{"compound": "AlLiO2", "space_group": "I-42d", "system": "I-4 order", "method": "MACE-MPA-0 (machine-learned potential)", "energy per atom referenced to the I-42d atomic arrangement [meV per atom]": 0.000}
{"compound": "Mg2STe", "space_group": "Cm", "method": "HSEsol", "remark": "doubtful: it includes the strain energy of another functional's geometry", "energy per atom referenced to the I-42d atomic arrangement [meV per atom]": 41.48}